SnBi4S7 (Cm) by r2SCAN+rVV10 -> hole mass (harmonic mean over directions) 0.418 m_e
Li₂HgGeS₂Se₂ (Fmm2) by BEEF-vdW (remark: doubtful) -> hole mass (harmonic mean over directions) 0.591 m_e
C2N2Te3 (Pnma) by HSE06 hybrid DFT (remark: doubtful) -> hole mass (harmonic mean over directions) 0.815 m_e
Li₇TaO₆ (R3), ε_biax = +1% in the (101̄0) plane by r2SCAN meta-GGA -> hole mass (harmonic mean over directions) 1.223 m_e, energy relative to the unstrained cell 0.878 meV/atom, mean in-plane stress, positive in tension 2.013 GPa
Ag2ZnBr4 (Aem2) by DFT (PBEsol) (remark: doubtful) -> hole mass (harmonic mean over directions) 1.375 m_e
LuTaO₄ (lutetium tantalate) (Cmc2₁), under uniaxial strain of +3% in the [001] direction by LAK -> hole mass (harmonic mean over directions) 2.071 m_e
Lu₂CN₂O₂ (P6₃/mmc), fixed In₂CN₂O₂ cell by SCAN -> hole mass (harmonic mean over directions) 2.080 m_e
GaBN₂ (P6̄m2) by BEEF-vdW (remark: doubtful: it relaxed to a cell whose proportions differ from the given one's by over 8%) -> hole mass (harmonic mean over directions) 0.532 m_e, shear modulus (Hill average) 15.23 GPa, Young's modulus (Hill average) 42.75 GPa, elastic constant C11 325.0 GPa, elastic constant C12 282.4 GPa
InAlTeS₂ (Cm) by r2SCAN+D3(BJ) -> hole mass (harmonic mean over directions) 0.522 m_e
Sc₂GaF₉ (P3̄m1), under uniaxial strain of -1.2% in the [0001] direction by BEEF-vdW (remark: doubtful) -> hole mass (harmonic mean over directions) 3.345 m_e
C₆H₉N₅Pd (P1̄), at 2 gigapascals by r2SCAN+D3(BJ) (remark: doubtful) -> hole mass (harmonic mean over directions) 3.022 m_e
K4Cd4As2BiSb (I4mm) by r2SCAN meta-GGA (remark: doubtful) -> hole mass (harmonic mean over directions) 0.169 m_e
GdCN₂F (Cmcm) by MS1 -> hole mass (harmonic mean over directions) 0.852 m_e, largest spin moment on one atom 6.827 μB
InGa4AlP6 (Pmm2), +3% uniaxial strain along [001], other dimensions held by DFT (PBEsol) -> hole mass (harmonic mean over directions) 0.224 m_e, energy relative to the unstrained cell 6.999 meV/atom, uniaxial stress, positive in tension 3.669 GPa
CdI₃ (C2) by DFT-LDA (remark: doubtful: it relaxed to a cell whose proportions differ from the given one's by over 8%) -> hole mass (harmonic mean over directions) 1.007 m_e
Sn₄Se₅S₃ (Pm) by r2SCAN+rVV10 -> hole mass (harmonic mean over directions) 0.595 m_e